Computed values

crystal  case  functional  remark  barrier for the same area of wall without the defect [eV]
N-for-O substitution at the (100)-plane 180° ferroelectric domain wall in o-phase (Pca2_1) HfO2  with the tetragonal pattern reversed and the polar layers in register, charge -1, defect at (0.25, 0.75, 0.25) of the non-polar parent's cell, 3-fold O site, one defect per 51 Å² of wall, wall moving with oxygen crossing the cation plane  LDA on r2SCAN+rVV10 geometries  not checked against measurements  0.124